Calculated properties

Q: What does GGA-PBE give for Sb substituting for Bi in Li2MgBi [P4/mmm] (1 in 8)?
A: The substitution energy is -0.29 eV.

Q: What does PBE+D3(BJ) give for As substituting for S in TiS2 [P-3m1] (1 in 18)?
A: The substitution energy is 2.00 eV.

Q: What does DFT-LDA give for an O-for-N substitution (ON) (site 2 of 3) in Hf3CN2 [P2/m] (1 of 8 replaced) (remark: doubtful: it includes the strain energy of another functional's geometry)?
A: The substitution energy is -0.87 eV.

Task: estimate the PBEsol+D3 result for Sb substituting for Sn in KRbSn2O3 [R-3m] (1 in 8) (remark: doubtful: it includes the strain energy of another functional's geometry).
Answer: substitution energy 1.42 eV

Task: estimate the r²SCAN result for a P-for-C substitution (PC) (next to 2 Mo, 3 Ta and 1 W) in ordered TaW0.5Mo0.5C2 [C2] (1 of 12 replaced).
Answer: substitution energy 0.01 eV

Q: What does PET-OMat-S (machine-learned potential) give for a Mn-for-Cr substitution (MnCr) in NbMo2CrN4 [P-6m2] (1 of 4 replaced)?
A: The substitution energy is 0.72 eV.

Task: estimate the GGA-PBEsol result for an Ag-for-Hg substitution (AgHg) (site 1 of 3) in Cd3Hg3Se2Te4 [P1] (1 of 6 replaced).
Answer: substitution energy 0.55 eV

Q: What does GGA-PBE give for a Zr-for-Ta substitution (ZrTa) in HfTa2C3 [C2/m] (1 of 10 replaced)?
A: The substitution energy is -0.61 eV.

Q: What does PET-OMat-S (machine-learned potential) give for a Sn-for-Zr substitution (SnZr) in ordered Hf0.6Zr0.4N [C2/m] (1 of 6 replaced)?
A: The substitution energy is 6.06 eV.

Q: What does PET-OMat-S (machine-learned potential) give for a Ge-for-Al substitution (GeAl) in G-phase MnAl12 (1 of 24 replaced)?
A: The substitution energy is 0.39 eV.

Task: estimate the GGA-PBEsol result for a Ga-for-Al substitution (GaAl) in wurtzite AlP (1 of 18 replaced).
Answer: substitution energy 0.38 eV

Task: estimate the GGA-PBE result for a Zn-for-Al substitution (ZnAl) (site 1 of 3) in ordered Ga0.25Al0.75N [Pmc2_1] (1 of 12 replaced).
Answer: substitution energy 4.45 eV

Task: estimate the PET-MAD-S 1.6 (machine-learned potential) result for a Zr-for-Ta substitution (ZrTa) in TaNbO5 [P2/m] (1 of 4 replaced).
Answer: substitution energy 0.43 eV

Task: estimate the GGA-PBE result for an In-for-Sn substitution (InSn) (next to 1 Si and 3 Sn) in ordered Sn0.5Ge0.25Si0.25 [R3m] (1 of 14 replaced).
Answer: substitution energy 0.16 eV

Task: estimate the GGA-PBEsol result for a Ga-for-Si substitution (GaSi) in NaAlSi [P4/nmm] (1 of 8 replaced).
Answer: substitution energy 0.21 eV

Task: estimate the PBE+D3(BJ) result for an Al-for-Nb substitution (AlNb) in WNbO4 [P-6m2] (1 of 4 replaced).
Answer: substitution energy 0.83 eV

Q: What does r2SCAN+rVV10 give for a Si-for-Al substitution (SiAl) (site 2 of 2) in Ga5Al2PAs6 [Cm] (1 of 6 replaced) (remark: doubtful: it includes the strain energy of another functional's geometry)?
A: The substitution energy is 2.19 eV.

Q: What does GGA-PBEsol give for a Zn-for-In substitution (ZnIn) (site 3 of 3) in ordered In0.75Ga0.25P [P1] (1 of 12 replaced) (remark: doubtful)?
A: The substitution energy is 0.47 eV.

Task: estimate the GGA-PBE result for a Sn-for-Sb substitution (SnSb) (next to 3 Al and 1 In) in ordered In0.8Al0.2P0.6Sb0.4 [Cm] (1 of 6 replaced) (remark: doubtful: it includes the strain energy of another functional's geometry).
Answer: substitution energy 1.06 eV

Q: What does r²SCAN give for N substituting for C (site 3 of 6) in ZrNb3Si2C6 [P3m1] (1 in 18)?
A: The substitution energy is -1.07 eV.

Q: What does MACE-MPA-0 (machine-learned potential) give for a Na-for-Hf substitution (NaHf) in ordered Hf0.25Zr0.25Ti0.5N [P2/m] (1 of 4 replaced)?
A: The substitution energy is 2.26 eV.

Q: What does rev-vdW-DF2 give for an As-for-Se substitution (AsSe) in NbMoS2Se2 [P-6m2] (1 of 8 replaced) (remark: doubtful: it includes the strain energy of another functional's geometry)?
A: The substitution energy is 1.51 eV.

Task: estimate the GGA-PBE result for a Br-for-S substitution (BrS) in a sheet of MoS2 (1 of 24 replaced) (remark: doubtful: it includes the strain energy of another functional's geometry).
Answer: substitution energy 1.69 eV

Task: estimate the SevenNet-0+D3(BJ) (machine-learned potential) result for a Ga-for-Hf substitution (GaHf) (site 1 of 2) in HfSeS [P3m1] (1 of 8 replaced).
Answer: substitution energy 3.17 eV